{"compound": "Ge2P2Te5", "space_group": "P-3m1", "method": "LDA", "remark": "without LO-TO splitting", "highest-frequency Γ mode without LO–TO splitting [cm^-1]": 275}
{"compound": "Cs2NaTa3O9", "space_group": "P-3m1", "method": "r2SCAN+D3(BJ)-ATM", "remark": "without LO-TO splitting", "highest-frequency Γ mode without LO–TO splitting [cm^-1]": 842}
{"compound": "Mg2Hf3Cu", "space_group": "P4/mmm", "method": "GGA-PBEsol", "remark": "without LO-TO splitting", "highest-frequency Γ mode without LO–TO splitting [cm^-1]": 248}
{"compound": "TiTaCu2", "space_group": "P2/m", "method": "HSE", "remark": "without LO-TO splitting", "highest-frequency Γ mode without LO–TO splitting [cm^-1]": 215}
{"compound": "LiAu2Si", "space_group": "Fm-3m", "method": "GGA-PBEsol", "remark": "without LO-TO splitting", "highest-frequency Γ mode without LO–TO splitting [cm^-1]": 365}
{"compound": "YZnIn5", "space_group": "P4/mmm", "method": "GGA-PBEsol", "remark": "without LO-TO splitting", "highest-frequency Γ mode without LO–TO splitting [cm^-1]": 169}
{"compound": "Ti3Pt4", "space_group": "I4/mmm", "method": "GGA-PBEsol", "remark": "without LO-TO splitting", "highest-frequency Γ mode without LO–TO splitting [cm^-1]": 271}
{"compound": "ordered W0.8Mo0.2C", "space_group": "P-6m2", "method": "GGA-PBEsol", "remark": "without LO-TO splitting", "highest-frequency Γ mode without LO–TO splitting [cm^-1]": 748}